Computed values

| crystal | space group | functional | magnetic moment [μ_B/atom] |
|---|---|---|---|
| Ba3NiIrO6 | R-3c | PBE+U | 0.1 |
| LiCr3O2F6 | P21/c, #14 | r2SCAN meta-GGA | 0.2 |